| Formula | Symmetry | Case | experimental value | Functional | Calculated band gap [eV] |
|---|---|---|---|---|---|
| α-KHF2 | I4/mcm | -0.75% uniaxial strain along [100] | - | HSE06@PBE | 9.11 |
| Sc2GeSiO7 | Cm, no. 8 | +1.5% shear deformation between [010] and [001] | - | GGA-PBE | 4.35 |
| Na5Sb5P6H2 | Cm | +3% shear strain between [100] and [010] | - | HSE06@PBE | 0.79 |
| BiTaO4 | Cmmm | - | BiTaO4 (phase not stated): band gap = 2.7 eV | HSE06@PBE | 3.10 |
| ordered Ba0.5Sr0.5TiO3 | P4/mmm, no. 123 | - | Ba0.5Sr0.5TiO3 (alloy, Pm-3m): optical gap = 3.05 eV (film, spin-coated at 5500 rpm on Si(100), annealed 850 C, reflectance Tauc plot) | GGA-PBEsol | 1.80 |
| YKOS | Pmm2, no. 25 | - | - | GW (G0W0 from PBE) | 3.23 |
| ScAlO3 (scandium aluminate) | Pm-3m, no. 221 | - | - | GGA-PBE | 1.48 |
| ordered W0.5Mo0.5Se2 | - | isolated sheet, uniaxial strain of +1.5% in the sheet plane, transverse to the shortest primitive vector | - | GGA-PBEsol | 1.41 |
| Fe2Sc3Si3 | Cmcm, no. 63 | +3.38% shear deformation between [100] and [010] | - | GGA-PBE | 0.00 |
| Sb2SeTe2 | - | isolated sheet | - | LDA | 0.78 |
| PbHfSr2O6 | I4/m, no. 87 | lattice parameters set to Sr2HfRuO6 values | - | r²SCAN | 3.66 |
| SnAl2 | I4/mmm, no. 139 | lattice parameters set to Al2Pb values | - | LDA | 0.00 |